densified amorphous SiO2, one CH4 molecule, at one cell's lowest site, centred 2.91 Å from the nearest atom of the undisturbed glass, closest contact H to O 2.46 Å, at rest by r2SCAN+rVV10 (remark: the glass is a bond-switching model) => harmonic wavenumber of the guest with the glass held still (highest mode) 3180 cm-1, harmonic wavenumber of the guest with the glass held still (2nd highest mode) 3170 cm-1, harmonic wavenumber of the guest with the glass held still (3rd highest mode) 3150 cm-1, harmonic wavenumber of the guest with the glass held still (4th highest mode) 3040 cm-1, harmonic wavenumber of the guest with the glass held still (5th highest mode) 1560 cm-1, harmonic wavenumber of the guest with the glass held still (6th highest mode) 1540 cm-1
2×1-reconstructed Si0.5Ge0.5(100) surface, one Cl per dimer atom, etch step Cl2(g) → 2 Cl (together on the site's own Si), with the surface's Ge-Si (the named bond) and Si-Cl parted (the first reaction of Cl2 near the Si-Ge back bond of (*Ge)(*Si)SiCl2; once the site has reacted with 1 Cl2), 1.22 nm² supercell by rev-vdW-DF2//r2SCAN+rVV10 (remark: r2SCAN+rVV10 missed its lab check on barriers; a higher saddle may lie on the way; another bond may react more easily; includes the strain of a crowded layer; one random arrangement of the alloy) => activation barrier (from the adsorbed state) 0.65 eV, transition-state energy (relative to the separated reactants) 0.45 eV, reverse barrier 2.35 eV, overall barrier (largest rise from any state to a later one) 0.65 eV
vapor-phase BCl3 addition to MoOF4 producing Mo(BCl2O)ClF4 by CCSD(T)//ωB97X-D3(BJ) (remark: not checked against measurements; its basis overbinds saddles with such heavy atoms, so the barrier is probably too low) => transition-state enthalpy at 298 K (relative to the separated reactants, singlet path, step 2 of 2) 53.6 kJ/mol
amorphous Al2O3 surface bearing 7.2 OH groups per nm², reaction [C2H3O2]* + MoO2Br2 → Br* + [C2H3O2]MoO2Br* at a full inhibitor layer of acetic acid (bound by AcOH + OH* → C2H3O2* + H2O; 5.4 per nm²), surface cell area 1.11 nm² by ωB97M-V//r2SCAN+rVV10 (remark: not checked against measurements; a chelated product may be lower; includes a rearrangement of the surface; one patch of a glass that a learned potential made; other bonds change too; the reference layer relaxed to a lower form; the slab has a lower form) => reaction energy (from the separated reactants to the adsorbed products) 0.24 eV
polar orthorhombic (Pca21) ZrO2 with Ce on 6.25% of the cation sites, Zr30Ce2O64 SQS (one configuration), (111) film, in-plane strain +2% biaxial, single domain, long axis labelled 1, polarization axis labelled 3 with its sense taken from the fluorite parent by PBEsol (remark: not checked against measurements) => piezoelectric constant d33,f of a clamped film (along its normal) -1.06 pm/V
an adatom of Cu on free-standing monolayer 1T-PtSe2 by HSE06 (remark: such values missed their lab check) => transition level above valence band (+1/0) 1.06 eV, transition level below conduction band (+1/0) 0.92 eV, transition level relative to the vacuum level (+1/0) -5.07 eV, transition level above valence band (0/-1) 1.64 eV, transition level below conduction band (0/-1) 0.34 eV, transition level relative to the vacuum level (0/-1) -4.49 eV
a-InZnO (In:Zn = 1:1), In atom (neighbours O at 2.07, 2.14, 2.20 and 2.21 Å; H at 1.81 Å; nearest metal Zn at 2.94 Å; 1.81 Å from the defect) at interstitial H (charge -1; as H on metal; nearest metals In at 1.8 Å, Zn at 2.3 Å, Zn at 2.6 Å, Zn at 2.7 Å and In at 3.2 Å) by HSE06 ΔSCF on r2SCAN geometries (remark: not checked against measurements; a learned potential made the glass; usually not the lowest form at this charge; without the cell's charged background, about 0.2 eV higher per unit of positive charge) => core-level In 3d binding-energy shift (relative to its element's mean in the defect-free film) -0.49 eV
ZrO2 (polar orthorhombic Pca2₁) doped with Ba on 3.12% of the cation sublattice and charge-balanced by vacancies on 1.56% of O sites, Zr31BaO63 SQS (one configuration), (001) film, in-plane strain 0% biaxial, single domain, long axis labelled 1, polarization axis labelled 3 with its sense taken from the fluorite parent by PBEsol (remark: not checked against measurements) => elastic constant C11 345 GPa, elastic constant C22 339 GPa, elastic constant C33 341 GPa, elastic constant C23 114 GPa, elastic constant C13 106 GPa, elastic constant C12 133 GPa
amorphous HfO2 surface bearing 6.7 OH groups per nm², (cyclopentadienyl)tris(dimethylamido)hafnium adsorbed on a full inhibitor layer of 2,2,6,6-tetramethyl-3,5-heptanedione (enol) (bound by Hthd + OH* → C11H19O2* + H2O; 1.7 per nm²), less one molecule per cell,, surface cell area 1.19 nm² by r2SCAN+rVV10 (remark: one patch of a glass that a learned potential made) => shortest distance from the molecule's H to the surface's Hf 2.93 Å, height of the precursor's Hf above the undisturbed layer's top heavy atom -1.5 Å, net Bader charge of the adsorbed molecule 0.02 e
NiAl in Pm-3m, W migration by the vacancy mechanism, on Ni's site, paired with a vacancy of Ni by optB86b-vdW on r2SCAN geometries (remark: not checked against measurements) => solute-vacancy binding energy (positive if they attract) 0.11 eV
adsorbed CHOH on silicon-terminated MoSi2(10-11) (hexagonal polymorph) by rev-vdW-DF2 (remark: this method missed its lab check) => formation energy (against CH4(g), H2O(g) and H2(g)) 1.32 eV
LiRuGa2 in Fm-3m by PBEsol (remark: not checked against measurements) => ballistic conductance per area (across the (001) plane) 0.873 ×10¹⁵ S/m², ballistic conductance per area (across the (110) plane) 0.867 ×10¹⁵ S/m², ballistic conductance per area (across the (111) plane) 0.861 ×10¹⁵ S/m², ballistic conductance per area (mean over all planes) 0.870 ×10¹⁵ S/m²
Ti–V pair (neutral atoms, isolated), lowest-energy spin-unrestricted solution found by scalar-relativistic r2SCAN => net number of unpaired spins (0.5 Å apart) 1, net number of unpaired spins (0.6 Å apart) 1, net number of unpaired spins (0.7 Å apart) 1, net number of unpaired spins (0.8 Å apart) 1, net number of unpaired spins (0.9 Å apart) 1, net number of unpaired spins (1 Å apart) 1
(100) face of silicon, 2×1 reconstructed and covered with one hydrogen per dimer atom, after gaining 3.4 HF units per square nanometer, recoil ejection of SiF3 from the surface, single trajectory, recoil energy 4.776 eV, whole SiF3 group kicked along the outward surface normal, 1 Si–Si bond to the surface, group's Si atom 1.08 Å below the topmost atom, 1.18 nm² cell, 0 K by r2SCAN molecular dynamics => greatest force pulling the SiF3 back 2.31 eV/Å, rise of the SiF3 at the greatest force 0.86 Å, angle of its flight from the normal (as the SiF3 comes clear) 21 degrees, kinetic energy of its lateral motion (as the SiF3 comes clear) 0.02 eV, kinetic energy of its rotation and vibration (as the SiF3 comes clear) 0.12 eV, kinetic energy of the slab (as the SiF3 comes clear) 0.67 eV
vacant O site near the amorphous HfO2/monolayer WSe2 interface, at a depth of 2.0 Å in amorphous HfO2 from interface 2, 3-fold coordinated by Hf by HISS (remark: one site in one model; shallow levels aren't counted; the defect moves or rebonds away from this site; a lower structure may be missing) => stable charge with the Fermi level at the VBM of monolayer WSe2 2 e, stable charge with the Fermi level at the CBM of monolayer WSe2 0.00 e
anatase TiO2 co-doped with 1 Gd and 1 Ta on Ti sites per 8 formula units, most stable arrangement identified, P1 cell fully relaxed at 0 GPa, ideal anatase axis convention with a ≤ b by LDA (remark: the same calculation in r2SCAN+rVV10 missed its lab check; the cell is polar, so this may be a frozen ferroelectric's response) => soft-mode frequency along a 150 cm-1, soft-mode frequency along b 42 cm-1, soft-mode frequency along c 268 cm-1, soft-mode share of the ionic permittivity along a 0.12, soft-mode share of the ionic permittivity along b 0.14, soft-mode share of the ionic permittivity along c 0.13
interstitial H at the coincidence interface of RuAl(110) with Ta-terminated WC-type TaN(0001), one solute atom per 1.51 nm², matched at 6:10 surface cells, rotated by 24.7°, TaN strained by 1.6% and -0.5% by PBEsol (remark: the same calculation in r2SCAN missed its lab check; an idealized interface, with no sites tried inside the TaN; the conductor would break within itself first) => Rice-Wang change in the work of separation per solute atom (negative if embrittling) (solute on the TaN fracture surface) -1.24 eV
dissociative attachment process e + TiCl2Br2 → Br⁻ + TiCl2Br in the gas phase by r2SCAN-D4//ωB97X-D3(BJ) (remark: not checked against measurements) => thermochemical threshold energy at 0 K 0.19 eV
monoclinic ZrO2, Cu_i diffusion, path: the lowest for long-range travel within one plane, charge +1 by HSE06 (remark: not checked against measurements) => lowest principal value of the saddle's elastic dipole less the ground state's orientation average (positive if it expands the crystal) -1.9 eV, middle principal value of the saddle's elastic dipole less the ground state's orientation average (positive if it expands the crystal) 13.0 eV, highest principal value of the saddle's elastic dipole less the ground state's orientation average (positive if it expands the crystal) 18.1 eV
W(001)/o-Hf0.5Zr0.5O2/W(001) capacitor, W atom (bonded to 1 O at 2.17 Å and 8 W at 2.66 to 3.34 Å; in the electrode's outer plane that the polarization points towards) in a stack by PBEsol ΔSCF on r2SCAN geometries (remark: atoms' shifts narrowly missed their lab check; one small model of the interface) => core-level W 4f7/2 binding energy (from the Fermi level, calibrated to one measured line) 30.78 eV, core-level W 4f binding-energy shift (relative to the mean line inside the electrode) -0.26 eV, initial-state part of the W 4f shift (relative to the mean line inside the electrode) -0.09 eV, final-state (screening) part of the W 4f shift (relative to the mean line inside the electrode) -0.17 eV
Os in P6_3/mmc, unsupported Ø 1.65 nm nanowire with [10-10] axial orientation, made, 72 atoms per period by PBEsol on rescaled r2SCAN geometries (remark: not checked against measurements) => excess energy over the bulk crystal (0 K) 0.887 eV/atom, excess energy per nominal surface area (0 K) 4.19 J/m²
amorphous multicomponent oxide with In, Ga and Zn cations in a mole ratio of 1:3:2, O atom (bonded to 2 Ga and 1 Zn at 1.84 to 1.98 Å), pristine, quenched model 4 by LAK on r2SCAN geometries (remark: such values missed their lab check; a learned potential made the glass) => quadrupole coupling C_Q of ¹⁷O 5.57 MHz
N-for-O substitution in the TaN(001)/a-HfO2/TaN(001) stack (excess O: 4.8 nm⁻²), 3-fold Hf-coordinated site in a-HfO2, 9.0 Å from the electrode's outermost plane at interface 1, 8.0×10¹³ cm⁻² by LAK (remark: one site in one model; not checked against measurements) => formation energy at the electrode's Fermi level (against N2 molecules and O2 molecules) 3.57 eV
rutile TiO2 supercell (8 formula units) containing 1 oxygen vacancy and 2 Al substituting for Ti, epitaxial (101) film at a biaxial strain of -1%, most stable of the arrangements tested, P1 structure, in the ideal rutile frame by LDA (remark: the same calculation in PBEsol on the r2SCAN+rVV10 structure missed its lab check) => optical permittivity along a 5.70, optical permittivity along b 5.68, optical permittivity along c 6.56
interstitial H near the interface of amorphous HfO2 on amorphous SiO2, 0.8 Å into the amorphous SiO2 from interface 1, bonded to 1 O at charge +1, bonded to 1 Hf at charge -1 by r2SCAN (remark: one site in one model; includes a wider rearrangement of the stack; not converged with the cell's size; the same calculation in HSE06 missed its lab check) => transition level above valence band of amorphous HfO2 (+1/-1) 2.83 eV
an isolated pair of neutral P and La atoms, lowest electronic state found, head-on collision, by centre-of-mass energy by scalar-relativistic LDA (remark: not checked against measurements) => distance of closest approach (at 1000 eV) 0.571 Å, distance of closest approach (at 3000 eV) 0.3863 Å
AlMe2Cl adsorbed on bare CoSi2(111), ending in a Si-Co-Si trilayer, non-dissociative adsorption, θ = 0.91 nm⁻² by r2SCAN+rVV10 (remark: at best metastable, as a reacted form is lower in r2SCAN+rVV10) => net Bader charge on the adsorbate -0.01 e, work function change on adsorption -0.16 eV
amorphous In-Zn oxide (In:Zn = 1:5), O atom (bonded to 4 Zn; 3.93 Å from the defect) at interstitial H (charge +1; as a hydroxyl; nearest metals Zn at 2.5 Å, Zn at 2.5 Å, Zn at 2.6 Å, Zn at 2.7 Å and Zn at 2.8 Å) by LAK on r2SCAN geometries (remark: such values missed their lab check; a learned potential made the glass; includes a lasting rearrangement of the glass) => quadrupole coupling C_Q of ¹⁷O 2.36 MHz
dissociation of adsorbed TaI into adsorbed Ta and I on Si-terminated TaSi2(10-12) by harmonic transition-state theory on r2SCAN+rVV10//rev-vdW-DF2 (remark: the same calculation in rev-vdW-DF2 missed its lab check on barriers; the surface itself rearranges) => log10 of the forward rate constant in s⁻¹ (200 °C) -4.5, log10 of the forward rate constant in s⁻¹ (300 °C) -1.6, log10 of the forward rate constant in s⁻¹ (400 °C) 0.5, log10 of the backward rate constant in s⁻¹ (300 °C, per site at unit coverages) 8.3
the reaction SiHBr2* → SiHBr* + Br* on Mo(111) by harmonic transition-state theory on r2SCAN+rVV10//rev-vdW-DF2 (remark: the same calculation in rev-vdW-DF2 missed its lab check on barriers; a reactant or product has no intact minimum; further bonds break past the saddle) => log10 of the forward rate constant in s⁻¹ (200 °C) 11.1, log10 of the forward rate constant in s⁻¹ (300 °C) 11.4, log10 of the forward rate constant in s⁻¹ (400 °C) 11.6
HfN in Fm-3m, Ti randomly substituted for Hf, 2.9 defects per 100 lattice sites, i.e. 6% of the Hf sublattice by PBEsol => root-mean-square displacement of the atoms from their lattice sites 0.02 Å, largest principal strain against the perfect crystal at equal volume (in any cell, uncertain by up to 2 points) 0.3 %
Si2N2O in Cmc21, vacancy of O next to a vacancy of O, charge -1, spin 1/2, about Cs symmetry, nucleus: Si with 3 N at 1.76 to 1.83 Å and 1 Si at 2.44 Å, with the most spin, mean of 2 alike by HSE06 (remark: the isotropic part lacks core polarization) => principal ²⁹Si hyperfine value (smallest in size) -12.6 MHz, principal ²⁹Si hyperfine value (middle in size) 16.9 MHz, principal ²⁹Si hyperfine value (largest in size) 19.0 MHz